Computed values

At the r2SCAN meta-GGA level, Ti4AlC2 in #63 shows a magnetic moment of 0.0 μ_B/atom. At the r2SCAN meta-GGA level, Sc3AgGa2 in #164 shows a magnetic moment of 0.0 μ_B/atom. According to r2SCAN meta-GGA, TiFe2B4 in Immm (remark: the magnetic order is undecided) has a magnetic moment of 0.6 μ_B/atom. According to r2SCAN meta-GGA, Sc5Mo2C7 in #44 has a magnetic moment of 0.0 μ_B/atom. According to r2SCAN+rVV10, BaAu2SiSe4 in #20 has a magnetic moment of 0.0 μ_B/atom. At the HSE06+D3 level, rock-salt CaS in Fm-3m shows a magnetic moment of 0.0 μ_B/atom. At the r2SCAN meta-GGA level, AuSbF6 in #2 shows a magnetic moment of 0.0 μ_B/atom. According to r2SCAN+D4, Sb10Te3 in R-3m has a magnetic moment of 0.0 μ_B/atom.